DFT results

formula & space group & functional & solar absorption efficiency of a flat surface [%] & −Re(ε)/Im(ε) at a wavelength of 633 nm & reflectance R at λ = 633 nm [%] & luminous transmittance in daylight (10 nm film) [%] & reflectance difference between polarizations at 633 nm [points] & ratio of the second-largest to the largest principal plasma energy \\
\hline
Zr2Al4C5 & R-3m & r2SCAN meta-GGA & 64 & 0.00 & 46 & 47 & 5 & 1 \\